At the r2SCAN molecular dynamics level, the recoil ejection of SiH from the surface of initially bare Si(111), with adatoms and rest atoms (2×2), then modified (added H: 1.3 per nm²) (kick along the outward normal to the group SiH as a whole, which has 3 Si-Si bonds to the surface and whose Si lies 1.49 Å below the highest atom, 1.54 nm² cell at 0 K, one trajectory after a recoil of 9.114 eV) shows a SiH center-of-mass kinetic energy along the surface normal at 96.69 fs of 0.44 eV.